Calculated properties

pair of bare W(110) and, as its reference, amorphous HfO$_2$ with 6.7 OH/nm², initial uptake of tetrakis(dimethylamido)hafnium after the inhibitor C6H6 (100 Pa; a layer with a one-molecule gap in each cell wherever it stays), precursor at 10 Pa | transition-state theory on rev-vdW-DF2//r2SCAN+rVV10 (no better than guessing on published processes) (remark: this method missed its lab check on sticking probabilities; first steps on ideal surfaces, not a film's selectivity; one patch of a glass that a learned potential made; this approach missed its lab check on selectivity; uptake on W(110) is rough) | log10 of the uptake rate ratio of W(110) to HfO$_2$ at 150 °C: -4.9 | log10 of the uptake rate ratio of W(110) to HfO$_2$ at 250 °C: -6.0 | log10 of the uptake rate ratio of W(110) to HfO$_2$ at 350 °C: -6.6